baddeleyite (zirconia), Ge_Zr-Cl_O pair, charge 0, spin 1/2, on the O site with 3 Zr at a mean 2.09 Å, about C1 symmetry, nucleus: Ge with 4 O at 1.82 to 2.16 Å and 1 Cl at 2.43 Å, part of the defect and with the most spin / HSE06 (remark: this charge is never the stable one; the isotropic part lacks core polarization) / principal ⁷³Ge hyperfine value (smallest in size): -1119 MHz / principal ⁷³Ge hyperfine value (middle in size): -1119 MHz / principal ⁷³Ge hyperfine value (largest in size): -1154 MHz
clean copper (100) surface, ordered monolayer of the thiol C6H5F9S (R-SH → RS* + ½ H2, R = 1H,1H,2H,2H-perfluorohexyl), coverage 3.16 molecules nm⁻², 1 per surface cell / rev-vdW-DF2 (remark: not checked against measurements; without the metal adatoms that real thiolates bind) / reaction energy per molecule (from the uncoated surface and the gas, negative if favourable): -1.84 eV / reaction energy per area (from the uncoated surface and the gas, negative if favourable): -5.8 eV/nm²